Computed values

Sc2Cu2C (R-3m)
functional: r2SCAN+D3(BJ)+SOC
electronic density of states near the Fermi level (within about 0.2 eV): 0.358 states/eV per atom

Zn2GeSiP4 (I-4)
functional: PBEsol
C13: 64.27 GPa
C33: 135.3 GPa
C44: 68.61 GPa
Poisson's ratio (Voigt–Reuss–Hill average): 0.248
aggregate compressional wave velocity VP: 6.425 km s⁻¹
aggregate shear-wave velocity VS: 3.718 km s⁻¹